crystal & space group & system & theory & remark & isotropic ¹¹⁵In hyperfine coupling a [MHz] & axial ¹¹⁵In hyperfine coupling b (A∥ = a + 2b) [MHz] \\
\hline
bixbyite In2O3 & Ia-3 & N on O's site next to Si on In's site, charge +1, spin 1/2, on the In site with 6 O at a mean 2.19 Å, about C1 symmetry, nucleus: In with 1 N at 2.12 Å and 4 O at 2.17 to 2.22 Å, 2.12 Å from the atom with the most spin & DD-PBE0 on HSE06 geometries & this charge is never the stable one; the isotropic part lacks core polarization & -255 & -3.48 \\